1. Ge3Si3N8 (R3): PET-OMat-S (machine-learned potential) formation energy -0.54 eV atom⁻¹